First-principles data

We ran r2SCAN-L on substitutional Cd on the Al site (next to 5 Al, 8 Cu and 1 Zr) in monoclinic ZrCu7Al5 (Cm, #8) (substituted fraction x = 1/10) and found that its N(E) within ~0.4 eV of EF is 0.310 states/eV per atom. When substitutional Al on the Co site in monoclinic Zr2CoNi (P21/m, #11) (25% Al doping) is calculated with r²SCAN, the N(E) within ~0.4 eV of EF is 0.721 states/eV per atom.